Calculated properties

amorphous InGaZnO4 (cooled at 3 K/ps), In atom (neighbours O at 2.07, 2.11 and 2.18 Å; H at 1.70 Å; nearest metal Ga at 3.32 Å; 1.7 Å from the defect) at interstitial H (charge -1; as H on metal; nearest metals In at 1.7 Å, Zn at 2.5 Å, Ga at 2.7 Å, Ga at 2.7 Å and Ga at 3.6 Å) by r2SCAN ΔSCF (remark: not checked against measurements; a learned potential made the glass; usually not the lowest form at this charge; includes a lasting rearrangement of the glass; without the cell's charged background, about 0.2 eV higher per unit of positive charge) => In 3d binding energy relative to the average for indium in the defect-free film 0.55 eV
In-Zn-O in the amorphous phase (In:Zn at. ratio 1:1), In atom (neighbours O at 2.11, 2.13, 2.18, 2.22, 2.25 and 2.33 Å; nearest metal Zn at 2.98 Å; 5.38 Å from the defect) at an O vacancy (charge +1; the missing O was bonded to 1 In and 2 Zn; nearest metals Zn at 1.7 Å, Zn at 1.9 Å, In at 2.4 Å, In at 3.4 Å and Zn at 3.6 Å) by LAK on r2SCAN geometries (remark: not checked against measurements; a learned potential made the glass; it may ionize in a larger cell; the isotropic part lacks core polarization; this form is never the stable one in HSE06) => Fermi contact term for ¹¹⁵In 70.5 MHz, ¹¹⁵In hyperfine interaction along the principal axis of weakest coupling 68.0 MHz, A_mid(¹¹⁵In) (hyperfine principal value of intermediate magnitude) 68.3 MHz, principal hyperfine parameter A_ii of ¹¹⁵In (largest in magnitude) 75.1 MHz
Ni(iPr-amd) adsorbed on Al/Ni-terminated NiAl(110), iPr-amd: N,N'-diisopropylacetamidinate by RPBE//rev-vdW-DF2 (remark: the same calculation in rev-vdW-DF2 missed its lab check) => formation energy relative to Ni(s), CH4(g), NH3(g) and H2(g) 9.00 eV
L10 TiGa in P4/mmm, structure optimized with r2SCAN by r2SCAN meta-GGA => mean Fermi velocity v_F 5.13 ×10⁵ m/s
(111)-oriented SrTiO3/CaTiO3 perovskite superlattice, 1 and 1 cation planes in turn, stress-free, space group Pmn21, pseudocubic axes a ≤ b ≤ c by GGA-PBEsol (remark: the same calculation in r2SCAN+rVV10 missed its lab check; the cell is polar, so this may be a frozen ferroelectric's response; omits the quantum motion that keeps real SrTiO3 non-polar) => soft-mode wavenumber along a 40 cm^-1, frequency of the soft mode polarized along b 84 cm^-1, soft-mode frequency along the c axis 84 cm^-1, a-axis soft-mode contribution normalized to the a-axis ionic dielectric constant 0.99, soft-mode fraction of the ionic dielectric constant along b 0.62, c-axis soft-mode contribution normalized to the c-axis ionic dielectric constant 0.62
otherwise clean Al0.5Ga0.5As(110), reaction H* + H* → H2(g) (recombinative desorption) at two bonded surface atoms (Ga-H and As-H), 1.36 nm² cell by r2SCAN+rVV10 (remark: one random arrangement of the alloy) => ZPE correction to the barrier -0.08 eV, ΔZPE of reaction (to separated products) -0.12 eV
a-HfO2 slab with 6.7 surface OH per nm², reaction O-[C3H9Si]* + Hf(NMe2)4 → O-Hf(NMe2)3* + [C3H9Si]NMe2 (Hf(NMe2)4 = tetrakis(dimethylamido)hafnium) at a full inhibitor layer of (diethylamino)trimethylsilane (bound by SiMe3(NEt2) + H* → SiC3H9* + C4H11N; 2.5 per nm²), less one molecule per cell,, simulation cell cross-section 1.19 nm² by rev-vdW-DF2//r2SCAN+rVV10 (remark: not checked against measurements; one patch of a glass that a learned potential made; other bonds change too) => ΔE, separated reactants → adsorbed products -1.12 eV, reaction energy from the separated reactants to the separated products -0.42 eV
the reaction SiHI3* → SiI3* + H* on Si-terminated tetragonal MoSi2(112) by harmonic transition-state theory on RPBE//rev-vdW-DF2 (remark: a pose with a barely broken bond is lower; further bonds break past the saddle; the reactant is unbound in this method, so this means little) => log10(k_1/s⁻¹), forward step, T = 200 °C 11.4, log10(k_1/s⁻¹), forward step, T = 300 °C 11.8, log10(k_1/s⁻¹), forward step, T = 400 °C 12.0
Sc,Nb co-doped antipolar orthorhombic Pbca HfO2 with 12.5% Sc and 12.5% Nb on the cation sites, fully relaxed, single Hf24Sc4Nb4O64 SQS by r2SCAN+rVV10 => unit-cell volume per cation site 32.47 Å³
Al in place of Hf paired with a vacancy of O at the 180° domain wall on (010) in polar orthorhombic (Pca21) Hf0.5Zr0.5O2, with the tetragonal pattern kept and the polar layers in register, cations ordered in planes that alternate along c, charge +1, defect at (0, 0, 0) and (-0.25, -0.25, -0.25) of the non-polar parent's cell, 3-fold O site, one defect per 53 Å² of wall by HSE06 on r2SCAN+rVV10 geometries (remark: not checked against measurements; the defect partly reverses its neighbours; uncorrected for its images' field, which can attract the wall) => magnitude of the defect energy difference between the two domains 0.575 eV
clean InAs(110), reaction P (adatom) + As (top layer) → P (top layer) + As (adatom) (an adatom's exchange into the top layer), 1.57 nm² cell by r2SCAN+rVV10 (remark: not checked against measurements) => reaction energy 0.00 eV
the gas-phase dissociative electron attachment e⁻ + dmae → (CH3)2NCH2CH2⁻ + O, parent molecule: 2-dimethylaminoethoxyl radical by B2GP-PLYP-D3(BJ)//ωB97X-D3(BJ) (remark: not checked against measurements) => thermochemical threshold E_th(0 K) 3.68 eV
electron-impact dissociative attachment of C2F5COF gas forming CF2CF2CFO and F⁻, parent molecule: pentafluoropropionyl fluoride by ωB97M-V//ωB97X-D3(BJ) (remark: not checked against measurements) => thermochemical threshold E_th(0 K) 2.00 eV
Ir(111)-(2×2) with 0.25 ML of O in fcc sites, O atom (bonded to 2 H, and to Ir of the surface) of intact adsorbed H2O, adsorbed at an areal density of 0.98/nm² by PBEsol ΔSCF on r2SCAN+rVV10 geometries => oxygen 1s electron binding energy below the Fermi level after calibration against a single experimental peak 533.42 eV
α-quartz silica in P3221, sodium interstitial, charge 0, spin 1/2, about C1 symmetry, nucleus: O with 2 Si at 1.60 to 1.71 Å and 1 Na at 2.34 Å, 1.71 Å from the atom with the most spin by HSE06 hybrid DFT (remark: this charge is never the stable one) => isotropic hyperfine interaction with the oxygen-17 nucleus -24.0 MHz, A_dip(¹⁷O) (A∥ = A_iso + 2A_dip) -2.67 MHz, ¹⁷O NQCC -5.36 MHz, asymmetry parameter of the electric-field-gradient (EFG) tensor 0.64, Voronoi spin population of the atom 0.021 electrons, s-orbital spin population in the atom's PAW sphere 0.003 electrons
polar orthorhombic ZrO2 (space group 29) with a cation-site Te fraction of 3.12%, fully relaxed, one Zr31TeO64 SQS, uniform switching through the tetragonal P4_2/nmc structure by r2SCAN meta-GGA (remark: the same calculation in r2SCAN+rVV10 missed its lab check; real films switch at far lower fields) => ideal coercive field from the steepest point of the switching energy profile, forward 13.6 MV/cm, intrinsic coercive field from the maximum slope of the switching path, backward 12.7 MV/cm
Si (silicon) in Fd-3m, substitutional Fe on the Si site at the 90° Shockley partial dislocation, Burgers vector 1/6⟨112⟩, line along ⟨110⟩, glide plane (111), core structure: glide set, with the double-period reconstruction, one defect per 15.4 Å of line by dielectric-dependent r2SCAN hybrid on r2SCAN geometries (remark: the same calculation in r2SCAN missed its lab check) => binding energy to the dislocation in charge state -1 (positive = attractive) 0.92 eV
gas-phase electron-impact dissociative ionization e + InCl(OH) → In(OH)⁺ + Cl + 2e by PBE0-D3(BJ)//ωB97X-D3(BJ) (remark: not checked against measurements) => thermochemical threshold E_th(0 K) 11.04 eV
gaseous PO2Br, name: bromodioxophosphorus by CCSD(T)//ωB97X-D3(BJ) (remark: not checked against measurements) => first vertical ionization energy 11.91 eV, ionization energy (adiabatic) 11.83 eV, vertical electron affinity EA_v 0.76 eV, EA (adiabatic) 2.22 eV, negative-ion vertical detachment energy 3.40 eV
shorted SrRuO3(001)/BaTiO3(001)/SrRuO3(001) MFM stack (tetragonal P4mm ferroelectric, SrO electrode termination), 17 cation planes thick, ending in TiO2, cubic perovskite SrRuO3 strained to fit the film, abrupt single-domain model, with Hf in place of all the outermost cations at its top interface, polarized toward the top interface, planes counted from the interface that the polarization points away from by r2SCAN+rVV10 (remark: not checked against measurements) => average cation charge from Bader analysis in cation layer 7 2.30 e, average cation charge from Bader analysis in cation layer 8 1.56 e, average cation charge from Bader analysis in cation layer 9 2.30 e, average cation charge from Bader analysis in cation layer 10 1.56 e, average cation charge from Bader analysis in cation layer 11 2.30 e, average cation charge from Bader analysis in cation layer 12 1.56 e
3R-stacked bilayer WS2 (AbA BcB), with +1% biaxial strain applied, stacking notation starts at the bottom, capitals mark anions by rev-vdW-DF2 (remark: not checked against measurements) => dipole potential step (upper vacuum relative to lower vacuum) -64.5 mV, rigid-layer shear mode frequency 17.8 cm^-1, rigid-layer breathing mode frequency 29.8 cm^-1, ΔE_VB at K (two highest valence bands) 72 meV, mean on-site electrostatic potential of the top layer with respect to that of the bottom layer -63.6 mV
amorphous Al2O3 with 7.2×10¹⁴ F atoms/cm², reaction AlI* + 2 F* → Al vacancy + AlF2I(g) at a top Al atom (originally bonded to 2 O and 2 F), 1.11 nm^2 surface supercell by RPBE//r2SCAN+rVV10 (remark: not checked against measurements; one patch of a glass that a learned potential made; the surface is metastable, as it has a lower form) => energy cost of releasing the etch product from the surface into the gas phase 1.57 eV
aqueous oxidation of the Si-Si bond of Si(OH)3-SiH3 (a cluster model of silicon) by peracetic acid with HF, nonconcerted oxidation, 3 additional explicit H₂O, 1 M preformed etchant complex by ωB97M-V/SMD//B3LYP-D4 (remark: this method missed its lab check) => electronic energy of the pre-reaction complex with respect to the separated reactants -46.7 kJ mol⁻¹, electronic energy ΔE of transition state 1 (2 hydrogen transfers and Si–O bond formation) referenced to the free reactants 5.0 kJ mol⁻¹, electronic energy ΔE of the addition intermediate referenced to the free reactants 2.9 kJ mol⁻¹, electronic energy of the second transition state relative to the separated reactants (Si-O forms, Si-Si breaks, O-O breaks and H transfer) 20.3 kJ/mol, electronic energy change from the isolated reactants to the product complex -603.1 kJ mol⁻¹
C-doped InP (F-43m, 6.1×10²⁰ cm⁻³, 3.12% of P sites substituted), periodic impurity array (q = 0), undoped r2SCAN+rVV10 latt. params., w/o SOC by TASK on r2SCAN geometries (remark: not checked against measurements) => band velocity at E_F normalised to the undoped value after correction for band folding by the dopant array 0.98, Bloch spectral weight of the unfolded band at the Fermi level E_F 98 %, contribution of carbon orbitals to the band on the Fermi surface (FS) 3.0 %, replaced-atom character of the undoped band at the Fermi surface 2.3 %
amorphous 1:1:2 indium-gallium-zinc oxide, O atom (neighbours Ga at 1.81 Å (which has 4 O), In at 2.04 Å (5 O), In at 2.17 Å (6 O)), lower-energy rearrangement of defect-free quenched sample 4, with a broadening of 1 eV, photon energies calibrated to the peak measured for ZnO by LAK with a full core hole on r2SCAN geometries (remark: not checked against measurements; a learned potential made the glass) => σ_peak (O K-edge absorption, 1st of 3 peaks) 0.89 Mb, X-ray absorption cross-section σ at the 2nd of 3 O K-edge peaks 0.76 Mb, O K-edge NEXAFS cross section at the 3rd of 3 maxima 0.76 Mb
wurtzite AlN with 25% Mg and 12.5% Ta on the cation sublattice, fully relaxed, single Al30Mg12Ta6N48 SQS by r2SCAN+rVV10 => c-axis longitudinal speed of sound under open-circuit conditions 7.94 km s⁻¹
elementary step Mo(NH)(OH)Cl* → Mo(OH)Cl* + NH* on the Mo/N termination of β-Mo2N(001) by RPBE//rev-vdW-DF2 (remark: this method puts whole depositions too far uphill) => surface reaction energy ΔE, each adsorbate in its own cell 0.10 eV
SrNi12B6 in R-3m, structure optimized with r2SCAN by PBEsol + Boltzmann transport with a constant relaxation time (remark: the same calculation in r2SCAN missed its lab check on Hall coefficients for a constant mean free path) => ordinary Hall coefficient R_0 at 295 K in a weak field parallel to a (negative for electron-like carriers) -1.31 ×10⁻¹⁰ m³/C, low-field ordinary R_H (295 K, H ∥ c) -0.588 ×10⁻¹⁰ m³/C, direction-averaged ordinary low-field Hall coefficient R_H at 295 K (negative for electrons) -1.07 ×10⁻¹⁰ m³/C
the aqueous equilibrium [RuO(H2O)5]²⁺ ⇌ [Ru(OH)3(H2O)3]⁺ + H⁺ by PBE0-D3(BJ)/SMD//B3LYP-D4 with 12 explicit outer waters (remark: the same calculation in ωB97M-V/SMD missed its lab check; the method's mean absolute error on like measurements is 2.2 log units) => ionisation constant pKa at 25 °C -0.6
polar orthorhombic HfO2 (space group 29) with cation-site La at 6.25% and compensating O vacancies on 1.56% of the O sublattice, (111) layer biaxially strained by -3%, one Hf30La2O63 quasirandom cell, no configurational averaging by r2SCAN+rVV10 (remark: not checked against measurements) => mean static dielectric constant at fixed strain 21.6, ε_zz^S (static, z along the film normal) 24.1, average high-frequency dielectric constant ε_∞ 4.72, static dielectric constant along the long a axis at fixed strain 19.0, static dielectric constant along b at fixed strain 21.9, static dielectric tensor component ε_33 at fixed strain, with 3 along the polar axis c 24.0
bare CoSi2(111) slab whose topmost trilayer is Si–Co–Si, F atom (bonded to Si of the surface; one of 3 alike) of reacted ClF3 (split into Cl (on Si) and 3 × F (on Si)), adsorbed at an areal density of 0.91/nm² by r2SCAN+rVV10 (remark: other products may be lower) => adsorbate–substrate bond distance d(F–Si) 1.60 Å, height along the surface normal, measured from the adsorbate-free slab's topmost heavy atom 1.4 Å
SiMe3(NHSiMe3) adsorbed on bare cubic TaN(100), distorted, molecular adsorption, coverage 0.65 nm⁻² by rev-vdW-DF2 (remark: the same calculation in r2SCAN+rVV10 missed its lab check; the thin slab distorts; the surface is metastable, as it has a lower form; at best metastable, as a reacted form is lower in r2SCAN+rVV10) => adsorbate binding energy E_b (more negative = stronger binding) -0.93 eV